r2SCAN gives F2 Zn1 (Pnma, #62) a magnetic moment of 0.00 μB per atom. r2SCAN gives the (221) surface of Ti4Os5Ge (P21/m) a work function of 4.73 eV. SCAN predicts that SiB3 (Imma) has a volume of 10.1 Å³ per atom. Experiment gives AlP (F-43m) a density of 2.4 g/cm³ (cubic, 300 K) and a cohesive energy of 4.2 eV per atom (zincblende). r2SCAN predicts that zinc-blende AlP has a density of 2.34 g/cm³, an energy above competing phases of -589 meV/atom and a cohesive energy of 4.24 eV/atom. HSE06+TS (on r2SCAN+U+rVV10's structures) gives H4 Mn1 O8 P2 (C2/c, #15) (scheme: MBD-FI, parts: layers) an exfoliation energy in HSE06+TS of 20.5 meV/Å². r2SCAN gives Al1 C2 Hf3 (R-3m, #166) a magnetic moment of 0.00 μB per atom. r2SCAN gives the (0001) face of B3 Ir2 Mo2 Re1 (P3m1, #156) a surface energy of 1.97 J/m². r2SCAN, of the electrons alone, at long wavelengths predicts that O9 Pb3 Ti1 Zr2 (P3m1, #156) has a birefringence of 0.083 and a refractive index of 2.427.